Calculations on an O atom (bonded to 2 In and 1 Ga at 1.83 to 2.19 Å) in amorphous InGaZnO4 with a low mass density of 5.53 g cm⁻³ (defect-free, quenched sample 5) with r2SCAN (remark: such values missed their lab check; a learned potential made the glass) yield a ¹⁷O quadrupolar coupling constant C_Q of 5.26 MHz and an EFG asymmetry parameter η of 0.55.